| formula | space group | case | experimental value | theory | remark | ω_max(Γ) [cm^-1] |
|---|---|---|---|---|---|---|
| hcp Fe | - | uniaxially strained by +1.5% along [11-20] | - | PET-OMAD-S (machine-learned potential) | without LO-TO splitting | 301 |
| rhombohedral Ga2O3 | R3m, #160 | - | Ga2O3 (β, C2/m): highest zone-centre phonon 772 cm⁻¹ (298 K, Ag(10), highest Raman-active mode) | SevenNet-l3i5+D3(BJ) (machine-learned potential) | without LO-TO splitting | 685 |
| orthorhombic Ge5Si | Imm2, #44 | biaxially strained by +1.5% in the (001) plane | - | PBEsol | without LO-TO splitting | 376 |
| D022 TaAl3 | I4/mmm | +2% uniaxial strain along [110] | - | EAM (force field) | without LO-TO splitting | 275 |
| monoclinic Hf3Zr3N4O6 | Cm, #8 | - | - | MACE-MPA-0 (machine-learned potential) | without LO-TO splitting | 678 |
| rhombohedral BiNiO3 | R3c, #161 | - | - | SevenNet-l3i5 (machine-learned potential) | doubtful: it relaxed to a cell whose proportions differ from the given one's by over 8%; without LO-TO splitting | 405 |
| orthorhombic BaSrHf2O6 | Amm2, #38 | - | - | MACE-MPA-0 (machine-learned potential) | without LO-TO splitting | 705 |
| cubic V2MoRu | Fm-3m, #225 | under an applied pressure of 3 GPa | - | WC | without LO-TO splitting | 263 |
| tetragonal ordered Ga0.8Al0.2Sb | I-4m2, #119 | - | - | PBE | without LO-TO splitting | 317 |
| tetragonal ordered InP0.5As0.5 | P-4m2, #115 | uniaxially strained by +2% along [001] | - | LDA | without LO-TO splitting | 303 |
| hcp Ag | P63/mmc, #194 | biaxially strained by -2% in the (0001) plane | - | revPBE+D3(BJ) | without LO-TO splitting | 198 |
| Al3PAs2 | I-4m2 | - | - | PET-OMat-S (machine-learned potential) | without LO-TO splitting | 419 |